DFT results

Pd4AsSe7 in P21 by r2SCAN meta-GGA → modulus of rigidity 27 GPa, E 68 GPa
Fe7Co16BeSn7P in No. 107 by r2SCAN meta-GGA → modulus of rigidity 83 GPa, E 217 GPa
AlSiTe in No. 166 by r2SCAN+D4 → modulus of rigidity 21 GPa, E 51 GPa
InZr2N2 in No. 129 by r2SCAN meta-GGA → modulus of rigidity 51.1 GPa, E 135 GPa
NiCuSn2 in No. 164 by r2SCAN meta-GGA → modulus of rigidity 46 GPa, E 122 GPa
Ti15TeO32 in No. 8 by r2SCAN meta-GGA → modulus of rigidity 98 GPa, E 250 GPa
FePd4 in No. 12 by r2SCAN meta-GGA → modulus of rigidity 58 GPa, E 157 GPa
LiCuSi2B12 in No. 9 by r2SCAN meta-GGA → modulus of rigidity 134 GPa, E 322 GPa